Task: estimate the r2SCAN+rVV10 result for an S atom (in a molecule with no bond to the surface; bonded to H and C) of intact adsorbed HexSH on H-covered Ru(0001) (θ = 1 ML, fcc sites) (surface coverage 0.99 nm⁻²).
Answer: bond length d(S-H) 1.35 Å, bond length d(S-C) 1.82 Å and height along the surface normal, measured from the adsorbate-free slab's topmost heavy atom 3.7 Å